{"formula": "gas-phase dissociative electron attachment e⁻ + MoCp2Me → MoCp2⁻ + CH3", "xc": "ωB97M-V//ωB97X-D3(BJ)", "remark": "not checked against measurements", "thermochemical threshold energy at 0 K [eV]": 1.34}
{"formula": "the gas-phase dissociative ionization e⁻ + HfF4(NH3) → HfF3(NH3)⁺ + F + 2 e⁻", "xc": "ωB97M-V//ωB97X-D3(BJ)", "remark": "not checked against measurements", "thermochemical threshold energy at 0 K [eV]": 12.86}
{"formula": "e + YBr2(NH2) → NH2 + YBr2+ + 2e (dissociative ionization, gas phase)", "xc": "B2GP-PLYP-D3(BJ)//ωB97X-D3(BJ)", "remark": "not checked against measurements", "thermochemical threshold energy at 0 K [eV]": 10.82}
{"formula": "gas-phase ion-pair formation e⁻ + GeF(dmamp) → Ge(dmamp)⁺ + F⁻ + e⁻", "case": "dmamp: 1-dimethylamino-2-methyl-2-propoxo", "xc": "ωB97M-V//ωB97X-D3(BJ)", "remark": "not checked against measurements", "thermochemical threshold energy at 0 K [eV]": 7.56}
{"formula": "the gas-phase ion-pair formation e⁻ + BMe2(SMe) → BMe(SMe)⁺ + CH3⁻ + e⁻", "xc": "CCSD(T)//ωB97X-D3(BJ)", "remark": "not checked against measurements", "thermochemical threshold energy at 0 K [eV]": 10.64}
{"formula": "ion-pair dissociation channel e⁻ + Si2H4 → SiH2⁻ + SiH2⁺ + e⁻ (gas phase)", "case": "parent molecule: disilene", "xc": "CCSD(T)//ωB97X-D3(BJ)", "remark": "not checked against measurements", "thermochemical threshold energy at 0 K [eV]": 10.60}
{"formula": "reaction SiCl3(NH2)(g) + e⁻ → SiCl2(NH2)⁻(g) + Cl(g)", "xc": "CCSD(T)//ωB97X-D3(BJ)", "remark": "not checked against measurements", "thermochemical threshold energy at 0 K [eV]": 2.51}
{"formula": "the gas-phase dissociative electron attachment e⁻ + P(SiH3) → P⁻ + SiH3", "xc": "B2GP-PLYP-D3(BJ)//ωB97X-D3(BJ)", "remark": "not checked against measurements", "thermochemical threshold energy at 0 K [eV]": 1.93}
{"formula": "the gas-phase dissociative ionization e⁻ + CHF2CH2 → CH2=CF2 + H⁺ + 2 e⁻", "case": "parent molecule: 2,2-difluoroethyl radical", "xc": "CCSD(T)//ωB97X-D3(BJ)", "remark": "not checked against measurements", "thermochemical threshold energy at 0 K [eV]": 15.11}
{"formula": "gas-phase DI channel e⁻ + FeF2(CO)2 → 2e⁻ + FeF(CO)2⁺ + F", "xc": "PBE0-D3(BJ)//ωB97X-D3(BJ)", "remark": "not checked against measurements", "thermochemical threshold energy at 0 K [eV]": 12.06}
{"formula": "the gas-phase dissociative electron attachment e⁻ + ZrOI2 → ZrI2 + O⁻", "xc": "B2GP-PLYP-D3(BJ)//ωB97X-D3(BJ)", "remark": "not checked against measurements", "thermochemical threshold energy at 0 K [eV]": 6.37}
{"formula": "gas-phase dissociative ionization e⁻ + AlMe(OtBu) → AlMe + OtBu⁺ (rearranged) + 2 e⁻", "xc": "r²SCAN-D4//ωB97X-D3(BJ)", "remark": "not checked against measurements", "thermochemical threshold energy at 0 K [eV]": 9.51}
{"formula": "the gas-phase ion-pair formation e⁻ + WF4Cl2 → WF3Cl2⁺ + F⁻ + e⁻", "xc": "B2GP-PLYP-D3(BJ)//ωB97X-D3(BJ)", "remark": "not checked against measurements", "thermochemical threshold energy at 0 K [eV]": 9.71}
{"formula": "the gas-phase dissociative ionization e⁻ + MoCl3(NCMe)2 → MoCl3(NCMe)⁺ + MeCN + 2 e⁻", "case": "NCMe: acetonitrile", "xc": "PBE0-D3(BJ)//ωB97X-D3(BJ)", "remark": "not checked against measurements", "thermochemical threshold energy at 0 K [eV]": 7.97}
{"formula": "the gas-phase dissociative electron attachment e⁻ + AuMe2 → AuMe⁻ + CH3", "xc": "B2GP-PLYP-D3(BJ)//ωB97X-D3(BJ)", "remark": "not checked against measurements", "thermochemical threshold energy at 0 K [eV]": 0.49}
{"formula": "InF2 + F⁻ channel of DEA to gaseous InF3", "xc": "ωB97M-V//ωB97X-D3(BJ)", "remark": "not checked against measurements", "thermochemical threshold energy at 0 K [eV]": 1.02}
{"formula": "gas-phase dissociative electron attachment e⁻ + SnMe3(dmp) → SnMe2(dmp) + CH3⁻", "case": "dmp: 3-dimethylaminopropyl", "xc": "B2GP-PLYP-D3(BJ)//ωB97X-D3(BJ)", "remark": "not checked against measurements", "thermochemical threshold energy at 0 K [eV]": 2.90}
{"formula": "gas-phase dissociative electron attachment e⁻ + Ti(tBu)Cl3 → Ti(tBu)Cl2 + Cl⁻", "xc": "r²SCAN-D4//ωB97X-D3(BJ)", "remark": "not checked against measurements", "thermochemical threshold energy at 0 K [eV]": 1.00}
{"formula": "gas-phase dissociative ionization e⁻ + Nb(NtBu)(OH) → Nb(NtBu)⁺ + OH + 2 e⁻", "xc": "ωB97M-V//ωB97X-D3(BJ)", "remark": "not checked against measurements; a ground state's spin is unsure", "thermochemical threshold energy at 0 K [eV]": 11.14}
{"formula": "gas-phase electron-impact dissociative ionization ReO3Cl + e⁻ → Cl⁺ + ReO3 + 2e⁻", "xc": "B2GP-PLYP-D3(BJ)//ωB97X-D3(BJ)", "remark": "not checked against measurements", "thermochemical threshold energy at 0 K [eV]": 17.25}
{"formula": "gas-phase dissociative ionization e⁻ + Ni(OMe) → Ni + OCH3⁺ (rearranged) + 2 e⁻", "xc": "ωB97M-V//ωB97X-D3(BJ)", "remark": "not checked against measurements; the double hybrid and the other functionals disagree", "thermochemical threshold energy at 0 K [eV]": 9.95}
{"formula": "the gas-phase ion-pair formation e⁻ + [CuF]2 → CuF⁺ + CuF⁻ + e⁻", "xc": "r²SCAN-D4//ωB97X-D3(BJ)", "remark": "not checked against measurements; the double hybrid and the other functionals disagree", "thermochemical threshold energy at 0 K [eV]": 10.97}
{"formula": "gas-phase dissociative ionization e⁻ + RhMe(CO) → Rh(CO) + CH3⁺ + 2 e⁻", "xc": "r²SCAN-D4//ωB97X-D3(BJ)", "remark": "not checked against measurements", "thermochemical threshold energy at 0 K [eV]": 12.52}
{"formula": "electron-induced ion-pair dissociation of gaseous SiH(NSi2H6) into the SiH⁻ anion and a rearranged NSi2H6⁺ cation", "xc": "PBE0-D3(BJ)//ωB97X-D3(BJ)", "remark": "not checked against measurements", "thermochemical threshold energy at 0 K [eV]": 9.02}